An ordered monolayer of the amine C10H6F17N (R-NH2 → RNH2*, R = 1H,1H,2H,2H-perfluorodecyl) on bare Mo(110) substrate (1-molecule cell, 3.58 molecules/nm²) was studied in BEEF-vdW on rev-vdW-DF2 geometries (remark: this kind of calculation missed its lab check; such changes were mostly too negative), where its Φ$_{coated}$ − Φ$_{uncoated}$ equals -1.05 eV. Within r²SCAN+rVV10, the reaction Hf(NMe2)4 → Hf(NMe2)3* + NMe2* (Hf(NMe2)4 = tetrakis(dimethylamido)hafnium) at a full inhibitor layer of diethyl sulfide (bound by Et2S → C2H5S* + C2H5*; 2.5 per nm²) on clean ruthenium (0001) surface (1.57 nm² periodic slab model) (remark: not checked against measurements; a product has no bond to the surface, and might desorb; includes a rearrangement of the surface; the inhibitors move aside, over an unknown barrier) is found to have a reaction energy with the products still adsorbed, referenced to the separated reactants of 0.05 eV. Within r²SCAN+rVV10, initially bare cubic TaN(100), after adsorbing 1.3 Cl per nm² (0.77 nm² cell) (remark: the starting surface has a lower form) is found to have a work function (WF) of 4.13 eV and a ΔWF vs. unmodified surface of 1.01 eV. Within ωB97M-V//ωB97X-D3(BJ), the gas-phase dissociation Ga(OMe)2 → Ga(OMe) + OCH3 (remark: not checked against measurements) is found to have a bond dissociation energy at 0 K of 1.39 eV. The reaction O-H* + O-InMe2* → (O)2InMe* + CH4 (later ligand exchange; following O-H* + InMe3 → O-InMe2* + CH4; the grafted In is bonded to one O and one OH of the surface) on hydroxylated α-Al$_2$O$_3$ substrate, (0001) face, bridging OH site density 15.3 nm⁻² (1.37 nm² simulation cell) was studied in rev-vdW-DF2//r²SCAN+rVV10 (remark: not checked against measurements), where its energy change of reaction, final state = separated products equals -0.41 eV, its reaction energy with products still adsorbed equals -0.58 eV and its desorption energy of the gaseous product equals 0.17 eV. A Zn atom (bonded to 4 O; 3.81 Å from the defect) at an O vacancy holding one H (charge -1; as H on metal; the missing O was bonded to 2 Ga and 1 Zn; nearest metals Zn at 1.7 Å, Ga at 1.8 Å, Ga at 2.6 Å, Zn at 2.9 Å and In at 3.2 Å) in amorphous mixed oxide of indium, gallium and zinc in the atomic proportions 2:1:2 was studied in DFT (r2SCAN) (remark: such values missed their lab check; a learned potential made the glass; it may ionize in a larger cell; metals trap two of the electrons, and in HSE06 such forms are almost never as stable as charge +1; includes a lasting rearrangement of the glass), where its nuclear quadrupole coupling constant C_Q of ⁶⁷Zn equals -30.9 MHz and its η$_Q$ equals 0.61. Within ωB97M-V//ωB97X-D3(BJ), the gas-phase dissociative electron attachment e⁻ + Rh(PF3)4 → Rh(PF3)3 + PF3⁻ (remark: not checked against measurements) is found to have a thermochemical onset at 0 K of 1.58 eV. Zr(NEtMe)4 adsorbed on fluorinated monoclinic ZrO2(-111), with 18.0 F per nm² (associative (non-dissociative) adsorption at 0.75 nm⁻²) was studied in ωB97M-V//r²SCAN+rVV10 (remark: not checked against measurements; the surface is metastable, as it has a lower form; a bond of the surface opens), where its adsorption energy E$_{ads}$ (negative = exothermic) equals -2.21 eV.